DFT results

tetragonal CoFe₃ (110) surface [P4/mmm, No. 123], 4.0 Å film / GGA-PBEsol / electron work function: 4.9 eV
monoclinic Li₄B₂O₅ [C2/c, No. 15] / PBE+D3(BJ) (remark: doubtful: it includes the strain energy of another functional's geometry) / ΔHf: -2.3 eV/atom
chalcopyrite ZnSiAs2 [I-42d] / GGA-PBEsol (remark: doubtful) / mean clamped-ion dielectric constant: 13.07 / zero-frequency electronic refractive index (directional average): 3.615; vs measured: electronic permittivity = 10.308 (in the basal plane), refractive index = 3.19 (chalcopyrite, at 10600 nm)
Li2GeO3 [Cmc21], (100) surface, 4.8 Å film / WC / ionization potential: 5.9 eV
L1₁-ordered PtCu (112̄0) surface, 8.2 Å film / optB86b-vdW / electron work function: 5.2 eV
orthorhombic MgSn₂O₅ (001) surface [Cmcm, No. 63], 15.3 Å film / rigid-ion Morse (force field) / γ_surf: 2.0 J/m^2
beta-trisilicon tetranitride, V_{N}× defect (site 2 of 2), 28-atom cell, N-rich / LDA (remark: doubtful: it includes the strain energy of another functional's geometry) / defect formation energy: 6.3 eV
orthorhombic BAlNP [Pmc2₁, No. 26] / GGA-PBEsol / highest zone-center phonon frequency of the computed cell: 887.8 cm-1
monoclinic Co₄HfZrSi₄ (010) surface [C2/m, No. 12], 7.4 Å film / RPBE (remark: doubtful: it includes the strain energy of another functional's geometry) / γ_surf: 2.5 J/m^2
trigonal NbMoCN [P3m1, No. 156], Sb_{Mo} defect, 25% Sb / r²SCAN / unit-cell edge length a: 3.028 Å / cell length c: 5.539 Å / avg. dopant–NN distance (6 neighbors): 2.302 Å / relative variation of the volume per atom: 5.029 %
monoclinic AuBiTe₄ [P2/m, No. 10] / PET-MAD-S 1.6 (machine-learned potential) / Hill shear modulus: 13.91 GPa / Hill-averaged Young's modulus: 35.59 GPa
W2CoB2 [Immm], (100) surface, 9.5 Å film / MACE-MPA-0 (machine-learned potential) / γ_surf: 4.0 J/m^2